Calculations on the protolytic elimination of HF from TiF4 + PH3 to form Ti(PH2)F3 in the gas phase with transition-state theory with Eckart tunneling on ωB97M-V//ωB97X-D3(BJ) (remark: this method missed its lab check on rates) yield a common logarithm of the limiting high-pressure reaction probability per collision at 100 °C of -27.0, a common logarithm of the limiting high-pressure reaction probability per collision at 200 °C of -22.1, a common logarithm of the limiting high-pressure reaction probability per collision at 300 °C of -18.9 and a common logarithm of the limiting high-pressure reaction probability per collision at 400 °C of -16.5.
With hybrid DFT (HSE06), we obtain for Cr_Hf in m-HfO2 (defect charge -1, spin magnetic moment 3 μB) a separation between chromium and its 4th closest neighboring oxygen atom of 2.08 angstrom, a spring constant along the line from chromium to the 4th closest oxygen atom of 0.7 eV/Å², a separation between chromium and its 5th closest neighboring oxygen atom of 2.14 angstrom, a spring constant along the line from chromium to the 5th closest oxygen atom of -0.5 eV/Å², a separation between chromium and its 6th closest neighboring oxygen atom of 2.20 angstrom and a spring constant along the line from chromium to the 6th closest oxygen atom of -1.5 eV/Å².
With harmonic transition-state theory on r²SCAN+rVV10//rev-vdW-DF2, we obtain for the reaction COH* → OH* + C* on Al-terminated D023-ZrAl3(110) (remark: the same calculation in rev-vdW-DF2 missed its lab check on barriers) a log10 of the reverse rate constant in s⁻¹ at 300 °C, per site at unit coverages of -6.7.
With PBEsol ΔSCF on r²SCAN+rVV10 geometries, we obtain for a C atom (in C6H15O6Si; bonded to 2 H, O and C; one of 2 alike) of the adsorbed product of the step O-Si(OEt)3* + O3 → O-Si(OEt)2(OCHMe-OOOH)* (earlier: Si(OEt)4 binds at O-H and loses OEt as EtOH) on α-cristobalite SiO2(101) surface with 4.9 single silanol groups per nm² (θ = 0.61 nm⁻²) (remark: not checked against measurements; the product may have lower forms) a C 1s CLS relative to the free Si(OEt)4 molecule, C bound to 2 H, O and C of 0.33 eV.
With RPBE on rescaled rev-vdW-DF2 geometries, we obtain for N diffusing outward at the W(110) surface (10.5 at./nm² of adsorbed N (6 per simulation cell), weakest-bound atom migrating from the deeper (2.15–4.3 Å) to the shallower (≤ 2.15 Å) subsurface region, most stable site in each, others as surface spectators) (remark: not checked against measurements) an overall energy barrier without zero-point correction of 1.18 eV.
With hybrid DFT (HSE06), we obtain for O_C-Mg_C in C [Fd-3m] (charge -1, spin 1/2, about Cs symmetry, nucleus: C with 4 C at 1.53 to 1.55 Å, 2.32 Å from the atom with the most spin, mean of 2 alike) an isotropic ¹³C hyperfine coupling constant of 44.1 MHz, a dipolar part of the ¹³C hyperfine interaction, (A∥ − A_iso)/2 of 4.91 MHz, a spin-up minus spin-down electron count in the atom's Voronoi cell of 0.041 electrons, a PAW-sphere s spin population of the atom of 0.006 electrons and an integrated p spin density inside the atomic PAW sphere of 0.023 electrons.
Calculations on Ta_Zr-Cl_O in baddeleyite (ZrO2) (most favourable atomic arrangement for each defect charge) with DFT (r2SCAN) (remark: not checked against measurements) yield a lowest principal value of the force dipole tensor at defect charge q = -2, Fermi level at the top of the valence band (positive when it dilates the crystal) of 1.2 eV, a middle eigenvalue of the elastic dipole tensor, charge state -2, EF at the valence band maximum (positive for lattice expansion) of 12.6 eV and a maximum principal elastic dipole, charge -2, EF − E_VBM = 0 (positive for expansion) of 26.8 eV.
With rev-vdW-DF2, we obtain for the hydrogen atom adsorbed on the Si termination of TaSi2(10-12) (9.8 H/nm² adlayer (10 per cell), weakest-bound atom in its most stable position, in the presence of the other adatoms) (remark: metastable, as a structure with another adatom moved lies lower) a lowest of the three vibrational frequencies of H (host atoms fixed) of 581 cm⁻¹, a wavenumber ν̃ of the second highest of three localised hydrogen vibrations in a static lattice of 1122 cm⁻¹ and a ν_max(H) (highest of 3 modes, fixed host) of 1383 cm⁻¹.
Calculations on chd adsorbed on Mo(110) precovered with 10.7 O per nm² (1.12 nm² cell, chd: 1,3-cyclohexadiene) with rev-vdW-DF2 (remark: this method missed its lab check on clean surfaces; the layer rearranges into a higher form than its reference, and a lower one may exist; the layer has a lower arrangement that the search missed) yield an E_ads (negative if bound) of -2.10 eV and a ΔE_ads relative to the clean surface (positive = weaker adsorption) of 0.57 eV.
Calculations on Os migration by the vacancy mechanism in TiSi2 [Cmcm] (on Ti's site, paired with a vacancy of Ti, axes a < c < b) with DFT (r2SCAN) yield a Bader charge on Os at the saddle point of -1.90 e, a local magnetic moment on Os in the transition state of 0 μ_B, a relaxation volume ΔV_rel at the transition state of 12.8 Å^3, a shortest Os-Si interatomic distance at the saddle point of 2.28 angstrom and a shortest Os-Ti interatomic distance at the saddle point of 2.88 angstrom.
Calculations on the reaction B-C + HBr → B-Br + H-C of one molecule with one B-C bond in SiBCN (amorphous, 8 at% H, model formula Si28B24N54C8H10) (at one 1.61 Å bond picked for a low transition state and for a low product, with the attacked B bonded to 2 N and 1 C, and the leaving C to 4 B at angles of 109°, 111° and 118° to the bond) with r²SCAN on r²SCAN+rVV10 geometries (remark: barely checked against measurements; the glass is a bond-switching model; this glass's gap and easiest reactions may be those of defects; probably about 0.2 eV too low, to judge by coupled cluster on molecules) yield a reaction barrier measured from the free molecule and the empty glass of 1.76 eV and an activation energy relative to the molecule's lowest-energy state next to the bond of 2.16 eV.
Calculations on an O vacancy in amorphous In2O3 (in cells of 150 atoms) (averaged across sites) with DD-PBE0 (remark: a learned potential made the glass; not checked against measurements; leaves out sites that trap nothing, so probably too deep for the whole film; some of its traps are shallow in r2SCAN, and may ionise in a larger cell) yield an E_CBM - E(2+/0) of -0.73 eV and a CTL (+2/0) depth from the CBM, including any downhill hop at each charge of -0.85 eV.
Calculations on La_Zr in zircon-type ZrSiO4 (charge 0, spin 1/2, about C1 symmetry, nucleus: O with 1 Si at 1.66 Å and 2 Zr at 2.21 to 2.30 Å, 2.27 Å from the atom with the most spin) with hybrid DFT (HSE06) (remark: the defect's images may have set the spin's place) yield an isotropic ¹⁷O HFCC of -52.8 MHz, a ¹⁷O anisotropic hfi parameter (A∥ − a)/2 of -56.5 MHz, a spin-up minus spin-down electron count in the atom's Voronoi cell of 0.338 electrons, a PAW-sphere s spin population of the atom of 0.009 electrons and an integrated p spin density inside the atomic PAW sphere of 0.293 electrons.
Calculations on an ordered monolayer of the amine C18H39N (R-NH2 → RNH2*, R = octadecyl) on pristine (110) face of RuO2 with BEEF-vdW on rev-vdW-DF2 geometries (remark: this kind of calculation missed its lab check; r2SCAN+rVV10's magnetism here may be an artefact; at one density or more, without spin, though the layer may be magnetic) yield a most favourable monolayer density in terms of energy per molecule (of 2.55, 3.4 and 5.1) of 2.55 molecules/nm².
With HISS, we obtain for interstitial H near the interfaces of ZrO2 on an interfacial SiO2 layer on Si(001) (a-ZrO2 region, 1.0 Å from interface 3 (second interface of SiO2 with ZrO2), 1×O at q = +1, 2×Zr at q = -1) (remark: one site in one model; not converged with the cell's size; its depth differs with its charge; the same calculation in HSE06 missed its lab check) a defect level (+1/-1) above EV of silicon of 0.65 eV.
With r²SCAN+rVV10, we obtain for a shorted capacitor of tetragonal (P4mm) PbZr0.5Ti0.5O3 (001) between Pt(001) electrodes (16 cation planes thick, ending in (Zr,Ti)O2 below and PbO above, ordered alloy, fcc Pt strained to fit the film, abrupt single-domain model, polarized away from the top interface) (remark: not checked against measurements) an out-of-plane electric field in the film (negative when opposite to the polarization) of -3.4 MV/cm.
Calculations on Si_Hf-N_O in hafnon (HfSiO4) (charge state -2, total spin 1/2, approximate point group C1) with r²SCAN on HSE06 geometries yield a total hafnium spin population of 0.01 electrons, a total nitrogen spin population of 0.06 electrons, a total oxygen spin population of 0.28 electrons and a total silicon spin population of 0.65 electrons.
With RPBE, we obtain for a single gold atom on the (0001) face of zinc (remark: the same calculation in r2SCAN+rVV10 missed its lab check on metal adatoms) an adatom adsorption energy, E_ads = E(slab+atom) − E(slab) − E(atom) of -2.106 eV.
Calculations on an O atom (bonded to 2 Ga and 1 Zn; to 3 Ga and 1 Zn without the defect; 2.59 Å from the defect) at an O vacancy (charge +2; the missing O was bonded to 2 Ga and 1 Zn; nearest metals Ga at 2.1 Å, Zn at 2.1 Å, Ga at 2.5 Å, Zn at 2.8 Å and Ga at 3.1 Å) in amorphous gallium-zinc oxide (2:1 Ga:Zn) with DFT (r2SCAN) (remark: such values missed their lab check; a learned potential made the glass; includes a lasting rearrangement of the glass) yield a ¹⁷O quadrupole coupling C_Q (eQV_zz/h) of 5.65 MHz and a quadrupolar asymmetry of 0.18.
With ωB97X-D3(BJ), we obtain for the HfFI3 + HI → HfI4 + HF TS (protolysis, gas phase) (S = 0 pathway) a length of the forming H–F bond of 1.26 angstrom and a Mayer's bond order for the nascent hydrogen-fluorine bond of 0.31.
Calculations on the surface reaction CH3OH* → CH3O* + H* over Ir(211) in the presence of 1.6 adsorbed acac groups per nm² (1.82 nm² cell, acac: acetylacetonate) with harmonic transition-state theory on rev-vdW-DF2 (remark: this method missed its lab check on clean surfaces' barriers; the layer has a lower arrangement that the search missed; the barrier may be too high, as the path starts above the reactants' lowest state; the search may have missed a lower arrangement of the layer) yield a log10 of the forward rate constant in s⁻¹ at 200 °C of 5.7, a log10 of the forward rate constant in s⁻¹ at 300 °C of 7.0, a log10 of the forward rate constant in s⁻¹ at 400 °C of 8.0 and a log10 of the reverse rate constant in s⁻¹ at 300 °C, per site at unit coverages of 1.5.
With r²SCAN on HSE06 geometries, we obtain for C on N's site next to Ga on Al's site in wurtzite AlN [P63mc] (charge 0, spin 1/2, about C1 symmetry, nucleus: N with 4 Al at 1.89 to 1.92 Å, 3.01 Å from the atom with the most spin) an e²Qq/h (¹⁴N) of 0.34 MHz and a spin-up minus spin-down electron count in the atom's Voronoi cell of 0.062 electrons.
Calculations on Fe_i-Al_Si in diamond cubic Si [Fd-3m] (spin-polarized, total moment 4 μB at charge state +1 and 3 μB at charge state 0) with hybrid DFT (HSE06) (remark: from an extrapolated curve; such barriers missed their lab check, and real ones can be far lower) yield a classical activation energy for hole capture at charge 0, from the CC diagram of 0.02 eV.
Calculations on the Cl-for-O substitution in amorphous Ga-Zn oxide with 1 Ga to every 1 Zn with HISS (remark: a learned potential made the glass; not checked against measurements; a lower hop is often missed; one hop doesn't show how mobile it is) yield a site-to-site σ of the lowest single-hop barrier, Cl moving in charge state +1 of 0.57 eV.